First-principles data

Compound, Space group, Method, Formation energy [eV per atom]
Hf₂LuZr, Pmm2, SevenNet-0 (machine-learned potential), 0.06